| Crystal | Symmetry | Functional | Result | measured |
|---|---|---|---|---|
| zirconium triselenide | P2₁/m | r²SCAN+rVV10 | calculated band gap 0.60 eV | optical gap 1.25 eV (ZrSe3 type) |
| strontium zincate | P3₁21 | r²SCAN+D3(BJ) | directionally averaged hole effective mass (harmonic mean) 2.518 mₑ | - |